DFT results

[DFT (PBEsol)] Ge2 Ta1, (0001)-oriented film, ca. 9 Å thick, outermost germanium exchanged for silicon: mean nearest-neighbour distance = 2.586 Å, distance between the outermost atomic planes = 6.901 Å, distance from a substituent to the closest unsubstituted atom of the slab = 2.684 Å
[HSE06@PBE] Al2GeSiO7 (Cm): calculated widest band gap in the vicinity of the Fermi level = 5.713 eV, calculated energy gap between occupied and unoccupied states = 5.713 eV
[DFT (PBEsol)] Pb1 Se5 Sn4(1 1 0) surface (I4/mmm, tetragonal), d_slab = 6.0 Å (remark: doubtful): surface energy σ = 0.15 J/m^2
[DFT (PBEsol)] InGaAl2Sb4 (Cm), (010) surface, 4.4 Å film: calculated band-gap energy = 1.17 eV
[DFT-LDA] TiHf3C3N (R3m), neutral N vacancy, 32-atom cell: DOS within ~0.4 eV of EF = 0.187 states/eV per atom
[DFT-LDA] C1 Ge1 Si2 (R3m, rhombohedral), neutral V_Ge defect, 28-atom simulation cell, with respect to the elemental phases (remark: doubtful: it includes the strain energy of another functional's geometry): formation energy E_f = -0.27 eV
[DFT (PBEsol)] ordered Hf₀.₅Zr₀.₅O₂ (P2₁/c, monoclinic): average distance between Hf and its 6 nearest neighbours = 2.078 Å
[r2SCAN meta-GGA] ScAgP2S6 (P-31c), sheet, 2 layers (remark: doubtful: the k-points may have missed a band edge, or a crossing of bands): directionally averaged hole effective mass (harmonic mean) = 1.979 mₑ
[DFT (PBEsol)] SnSi3 (Fmm2): calculated energy gap between occupied and unoccupied states = 0.022 eV
[DFT (PBEsol)] Li4 Mo1 O8 V2 W1 (P1̄, triclinic): formation energy from the elements = -2.11 eV/atom
[DFT (PBE)] sinoite (Si₂N₂O) (remark: doubtful: it includes the strain energy of another functional's geometry): formation energy from the elements = -1.58 eV/atom; vs measured: formation enthalpy -887.5 kJ/mol (sinoite, 298.15 K)
[DFT (PBE)] ordered Mg₀.₇₅Zn₀.₂₅O(1 1 0) surface (P4/mmm, tetragonal), d_slab = 10.6 Å: IP = 4.83 eV
[r2SCAN meta-GGA] Cs2CdHgBr6 (Fm-3m): cell volume per atom = 34.7 Å3/atom
[DFT (PBE)] calcite-type TiBO₃: total magnetic moment per atom = 0.20 μB per atom
[DFT (PBE)] O2 S1 Zn3(1 0 0) surface (Imm2, orthorhombic), d_slab = 5.2 Å: IP = 5.99 eV
[DFT (PBEsol)] Ir1 O2(0 0 1) surface (P4₂/mnm, tetragonal), d_slab = 7.9 Å: DOS within ~0.2 eV of EF = 0.836 states/eV per atom
[DFT (PBEsol)] GeSi3C3Sn (R3m), (11-20) surface, 5.0 Å film: work function φ = 4.58 eV
[DFT-LDA] Co3 Ni1 Si8 (Pmmm, orthorhombic), As_Si defect (next to 4 Co), 1 in every 16 substituted: DOS within ~0.4 eV of EF = 0.268 states/eV per atom
[DFT (PBEsol)] CaAlSi, (11-20) film, about 10 Å thick (on the ordered crystal's own axes), with Ba for the outermost Ca: work function φ = 3.12 eV
[PET-OMat-S (machine-learned potential)] Al1 Ga1 In4 N6 (P3m1, trigonal): formation energy from the elements = -0.22 eV/atom
[PET-OMAD-S (machine-learned potential)] B2 Mo1 (P6₃/mmc, hexagonal): wavenumber of the lowest-lying optical phonon at the Brillouin zone centre (negative if imaginary) = 179.8 1/cm
[DFT (PBE)] Zr2CSn MAX phase (P63/mmc) (remark: doubtful: it includes the strain energy of another functional's geometry): formation energy from the elements = -0.82 eV/atom
[PBEsol0] ordered Si₀.₂₅Ge₀.₇₅ (P4̄m2, tetragonal) (remark: doubtful: it includes the strain energy of another functional's geometry): mixing energy relative to Si and Ge in the Fd3̄m structure = 11.41 meV per atom
[r2SCAN meta-GGA] As3 B1 In2 (Imm2, orthorhombic): cell volume per atom = 22.8 Å3/atom